Calculated properties

With r2SCAN meta-GGA, we obtain for Ag on Si's site in amorphous SiO2 (mean over sites) (remark: the same calculation in HSE06 failed its lab check; a learned potential made the glass) a transition level above valence band (0/-1) of 1.62 eV and a transition level above valence band (-1/-2) of 4.06 eV.
With HSE06 hybrid DFT, we obtain for electrons trapped by the film itself in amorphous Al3O3N (mean over sites) (remark: this method failed its lab check in oxides; a learned potential made the glass; often metastable) a transition level above valence band (0/-1) of 4.85 eV, a transition level below conduction band (0/-1) of -0.28 eV, a transition level above valence band (0/-2) of 4.51 eV and a transition level below conduction band (0/-2) of 0.06 eV.